amorphous SiO2 with 4.1 OH per nm², surface Si atom (bonded to 4 O, and to N of the adsorbate; 1.5 Å below the adsorbate-free surface's top heavy atom) beside intact adsorbed Al(NMe2)3, coverage 0.69 per nm²
functional: r²SCAN on r²SCAN+rVV10 geometries
remark: one small patch, and a learned potential made the glass; the surface is metastable, as it has a lower form; at best metastable, as a reacted form is lower
net Bader charge of the silicon atom in the ground state: 3.20 e
final-state Bader charge of Si, including the core-hole charge: 3.26 e

Si(100)-(2×1) with two Cl atoms per dimer, one at each end, surface Si atom (bonded to Cl and 3 Si; 1.9 Å below the adsorbate-free surface's top heavy atom) beside reacted Zr(NMe2)4 (split into C6H18ClN3Zr (with Cl from the slab, with no bond to the surface) and C2H6N (on Si)), at a coverage of 0.85/nm²
functional: r²SCAN on r²SCAN+rVV10 geometries
remark: other products may be lower
net Bader charge of the silicon atom in the ground state: 0.74 e

Si3N4(0001) (β phase, NH2: 6.0 nm⁻², NH: 6.0 nm⁻²), Si atom (in Cl5Si2; bonded to 2 Cl and Si, and to N of the surface) of the adsorbed product of the step N-H* + Si2Cl6 → N-Si(SiCl3)Cl2* + HCl (SiCl3 = trichlorosilyl), at a coverage of 0.67/nm²
functional: r²SCAN on r²SCAN+rVV10 geometries
remark: the product may have lower forms
net Bader charge of the silicon atom in the ground state: 2.41 e
final-state Bader charge of Si, including the core-hole charge: 1.58 e
adsorbate Bader electron gain in the core-hole state (overstates charge transfer): 0.37